Computed values

At the HSE06 level, Bi2LaO4Br (space group P4/mmm, tetragonal) shows a calculated energy band gap of 2.12 eV.

At the HSE06 level, Nb2ZrN3 (space group R32, rhombohedral) shows a calculated energy band gap of 0.00 eV.

According to B3LYP+SOC, ordered Hg0.25Zn0.75Se (space group P-43m, cubic) (fixed HgZn3S4 cell) has a calculated energy band gap of 2.04 eV.

At the HSE06 level, HgCd4SSe4 (space group R3m, rhombohedral) ((0001) biaxial strain, ε = +1.6%) shows a calculated energy band gap of 0.94 eV.

According to PBEsol, W4Nb7Mo (space group I4/mmm) has a calculated energy band gap of 0.00 eV.

According to HISS, PtSnS2Se2 (space group P-3m1, trigonal) ((0001) biaxial strain, ε = +2%) has a calculated energy band gap of 0.76 eV.

According to BEEF-vdW, Al5Ag3 (space group P-6m2, hexagonal) has a calculated energy band gap of 0.00 eV.

At the HSE06+D3 level, InSiTe3 (space group P-31m, trigonal) (uniaxial [1-100] strain of -2.4%, laterally clamped) shows a calculated energy band gap of 0.97 eV.